Simulation summary

HfZrO4 (space group Pc), Sc atom occupying a Hf lattice site neighboring an Y atom occupying a Zr lattice site, polar orthorhombic phase, Hf and Zr in alternate (001) planes, charge -1, spin 1/2, about C1 symmetry, nucleus: Sc with 7 O at 2.11 to 2.33 Å, part of the defect, 2.12 Å from the atom with the most spin by DD-PBE0 on HSE06 geometries (remark: not checked against measurements; this charge is never the stable one) → eQV_zz/h at the ⁴⁵Sc nucleus -12.8 MHz